{"compound": "Ba2SrCaTi4O12", "space_group": "I4/mmm", "method": "PBE", "remark": "doubtful: the cell and its end members may not have kept one structure", "excess enthalpy over a mechanical mixture of P4/mmm BaSrTi2O6 and P4/mmm BaCaTi2O6 [meV per atom]": 0.427}